Computed values

At the r2SCAN+rVV10 level, the band of the rock of CH3 bonded to N (mixed with the bend of NH bonded to Hf and N; the lower in wavenumber of 2 such; one mode per cell) at the reacting site after the step O-HfCl3* + Me2NNH2 → O-HfCl2(NHNMe2)* + HCl (earlier: HfCl4 binds at O-H and loses Cl as HCl) on α-cristobalite SiO2(101) with 4.9 single silanols per nm² (1.6 nm² cell) (remark: such values missed their lab check in r2SCAN+rVV10; the product may have lower forms) shows a ν̃_harm of 1149 1/cm.